Calculated properties

Calculations on a surface Sn atom (bonded to 5 O, and to O of the adsorbate; 1.9 Å below the adsorbate-free surface's top heavy atom) beside the adsorbed product of the step OH* + EtOH → OEt* + H2O on hydroxylated rutile SnO2(110) with terminal OH groups at 4.7 per nm² and bridging OH groups at 4.7 per nm² (surface coverage 0.78 nm⁻²) with PBEsol ΔSCF on r2SCAN+rVV10 geometries (remark: its lab check passed, but had no case like this; the product may have lower forms) yield a Sn 3d5/2 binding energy shift relative to the substrate peak of 0.02 eV.